{"compound": "thermal ALD of Ru on Ru(0001) from Ru(cymene)(chd), then chd", "system": "doses: 10 Pa for 2 s then 100 Pa for 10 s, with 5 s purges, chd: 1,3-cyclohexadiene, cymene: p-cymene", "method": "a mean-field microkinetic model on rev-vdW-DF2 (worse than guessing on published processes)", "remark": "this model missed its lab check; the model has no sink for the precursor's carbon, so any that stays limits growth; no growth of Ru, with solid C favoured; that may be false, as this functional puts deposition too far uphill", "net Ru atom uptake per ALD cycle at 100 °C [atoms/nm²]": 0.13, "net Ru atom uptake per ALD cycle at 200 °C [atoms/nm²]": 0.00, "net Ru atom uptake per ALD cycle at 300 °C [atoms/nm²]": 0.00, "net Ru atom uptake per ALD cycle at 400 °C [atoms/nm²]": 0.00}